{"compound": "BH3 on fluorinated m-HfO2(-111), surface F density 18.3 × 10¹⁴ cm⁻²", "system": "molecular adsorbate, areal density 0.76 nm⁻²", "method": "r2SCAN+rVV10", "remark": "the surface is metastable, as it has a lower form", "adsorption-induced deformation energy of the surface [eV]": 0.58, "deformation energy of the adsorbate [eV]": 0.67, "interaction energy between the distorted adsorbate and distorted surface [eV]": -2.07, "E_ads,nl (nonlocal dispersion part of the adsorption energy) [eV]": -0.19, "zero-point energy change upon adsorption (ΔZPE) [eV]": 0.16, "highest harmonic ν̃ of the adsorbate [cm^-1]": 2675}
{"compound": "SF6 on the Si(100)-(2×1):H surface, one H on every dimer atom", "system": "molecular adsorbate, areal density 0.85 nm⁻²", "method": "r2SCAN+rVV10", "remark": "at best metastable, as a reacted form is lower in r2SCAN+rVV10", "adsorption-induced deformation energy of the surface [eV]": 0.00, "deformation energy of the adsorbate [eV]": 0.00, "interaction energy between the distorted adsorbate and distorted surface [eV]": -0.23, "E_ads,nl (nonlocal dispersion part of the adsorption energy) [eV]": -0.19}
{"compound": "B2H6/TiN(100), clean surface", "system": "molecular adsorbate, areal density 0.86 nm⁻²", "method": "r2SCAN+rVV10", "adsorption-induced deformation energy of the surface [eV]": 0.04, "deformation energy of the adsorbate [eV]": 0.02, "interaction energy between the distorted adsorbate and distorted surface [eV]": -0.59, "E_ads,nl (nonlocal dispersion part of the adsorption energy) [eV]": -0.25}
{"compound": "GaMe2(OiPr) adsorbed on α-cristobalite SiO2(101) with 4.9 single silanols per nm²", "system": "molecular adsorbate, areal density 0.61 nm⁻²", "method": "r2SCAN+rVV10", "adsorption-induced deformation energy of the surface [eV]": 0.51, "deformation energy of the adsorbate [eV]": 0.46, "interaction energy between the distorted adsorbate and distorted surface [eV]": -2.44, "E_ads,nl (nonlocal dispersion part of the adsorption energy) [eV]": -0.37}